Simulation summary

[LAK on r2SCAN geometries] ZnO:F (P63mc, [F] = 1.2×10²¹ cm⁻³, 2.78% of O sites), regularly spaced neutral dopants, constrained to the pristine r2SCAN cell, no SO coupling (remark: the same calculation in HSE06 missed its lab check): calculated shift in band-gap energy when the undoped host is given as many electrons, balanced by a uniform positive background charge = -0.009 eV, blue shift of the absorption edge of the undoped host at the same electron concentration in jellium = 1.313 eV, m*e,opt of the undoped host at matched carrier density with jellium compensation = 0.469 m_e, unscreened plasma frequency of the undoped host with the same number of electrons in a jellium background = 1.86 eV
[r2SCAN] bulk GaAs (F-43m) in which 3.12% of the gallium sites are occupied by tin (impurity density 6.9×10²⁰ cm⁻³), regularly spaced neutral dopants, constrained to the pristine r2SCAN cell, no SO coupling (remark: the same calculation in HSE06 missed its lab check): calculated shift in band-gap energy when the undoped host is given as many electrons, balanced by a uniform positive background charge = -0.004 eV
[LAK on r2SCAN geometries] bulk SiGe (F-43m) in which 1.56% of the germanium sites are occupied by bismuth (impurity density 3.7×10²⁰ cm⁻³), ordered-alloy model without spin-orbit coupling, periodic arrangement of neutral dopant atoms, undoped bulk r2SCAN cell dimensions (remark: the same calculation in HSE06 missed its lab check): calculated shift in band-gap energy when the undoped host is given as many electrons, balanced by a uniform positive background charge = -0.001 eV, m*e,opt of the undoped host at matched carrier density with jellium compensation = 0.338 m_e, unscreened plasma frequency of the undoped host with the same number of electrons in a jellium background = 1.22 eV
[TASK on r2SCAN geometries] Si3Ge (P-4m2) doped with aluminum to 7.5×10²⁰ cm⁻³ (6.25% of the germanium sites), ordered-alloy model without spin-orbit coupling, periodic arrangement of neutral dopant atoms, undoped bulk r2SCAN cell dimensions (remark: the same calculation in HSE06 missed its lab check): calculated energy gap change of the dopant-free host with an equal number of holes in a homogeneous neutralizing background = 0.017 eV, optical effective mass of the undoped host with the same number of holes in a jellium background = 0.316 m_e, unscreened plasma frequency ħω_p (undoped host, same hole density, compensating jellium) = 1.81 eV